Simulation summary

Crystal  Symmetry  System  Theory  Remark  Result
Ni6Pd2Pt  C2/m, no. 12  using the PtPd2Cu6 cell parameters  HSE06  -  calculated VBM–CBM gap 0.00 eV
As2Se5Sn2  P-3m1, no. 164  shear strain of +1.5% between the [1-100] and [0001] directions  rev-vdW-DF2  doubtful: the gap is so narrow that the bands may be crossed or inverted  calculated VBM–CBM gap 0.07 eV
As2SSe2  R-3m, no. 166  -  PET-OMat-S+D3(BJ) (machine-learned potential)  -  bulk modulus B0 33 GPa
F6GaH6InN2  Cm, no. 8  -1% (001) biaxial strain  mBJ  -  CBM effective mass 0.69 mₑ
YAuO2  P63/mmc  -  r²SCAN  -  formation energy from the elements -2.50 eV atom⁻¹
FeAl5  P-62m  spins alternating (10-10) planes  r²SCAN  -  electronic DOS in a window of about ±0.4 eV centered on the Fermi energy 0.393 states/eV per atom; largest local spin magnetic moment μ_spin 1.884 μB; total energy with respect to the ferromagnetically initialised solution -21.73 meV per Fe atom
As2Na5Rb  Immm, no. 71  -  r²SCAN  doubtful: the gap is so narrow that the bands may be inverted  orientationally averaged effective hole mass (harmonic average) 0.184 mₑ
AuBrI3Sc  P1, no. 1  -  rVV10  -  CBM effective mass 0.37 mₑ